Simulation summary

According to r2SCAN, Cs3RhTl4 [P4/mmm] has a formation energy of -0.14 eV/atom.